Computed values

At the r2SCAN+rVV10 level, the etch step (*Si)(*SiF)SiF2 + H(g) → (*SiF)SiHF2 + *Si• (H• breaking the Si-Si back bond; once the site has reacted with 1 F2) on Si(110), with one F on each top Si atom (1.25 nm² cell) shows a Δμ per cell along the outward normal (final minus initial surface, any gaseous product removed) of 0.09 e Å.